First-principles data

ZrNiInSe3 (Cmcm), neutral Ni-on-Zr antisite, 36-atom cell / HSE06 / density of states within about 0.4 eV of the Fermi level 0.402 states/eV per atom
V2Mo (#227), neutral vanadium on the Mo site, simulation box of 24 atoms / LDA / density of states within about 0.4 eV of the Fermi level 0.823 states/eV per atom
Sr3Rh2Cu (#167), neutral Cu monovacancy (V_Cu), simulation box of 24 atoms / r²SCAN / density of states within about 0.4 eV of the Fermi level 0.617 states/eV per atom
Au4AgCu2Sn5 (P3m1), Pt substituting for Au (site 2 of 4), 1 in 12 / r²SCAN+SOC / density of states within about 0.4 eV of the Fermi level 0.368 states/eV per atom
In6SeS (P2/m) / HSE06 / density of states within about 0.4 eV of the Fermi level 0.321 states/eV per atom / energy of mixing from In3Se and In3S in the R-3m structure 2.984 meV/atom
HfZrCS (P-3m1), neutral C interstitial, 32-atom cell / rev-vdW-DF2 / density of states within about 0.4 eV of the Fermi level 0.253 states/eV per atom
ordered W0.5Mo4.5Ge3 (#5) / HSE06 / density of states within about 0.4 eV of the Fermi level 0.487 states/eV per atom
SrCoGa5 (#123), Ba atom occupying a Sr lattice site (Ba_Sr), site fraction 1/4 / r²SCAN+SOC / density of states within about 0.4 eV of the Fermi level 0.422 states/eV per atom